Calculated properties

## lutetium yttrium nitride (LuY$_3$N$_4$) (space group Cmmm, orthorhombic)
r²SCAN results
shear modulus: 134 GPa
tensile modulus: 320 GPa

## magnesium zinc oxide (Mg$_2$ZnO$_3$) (space group P$\bar{3}$m1, trigonal)
r²SCAN results
shear modulus: 104 GPa
tensile modulus: 261 GPa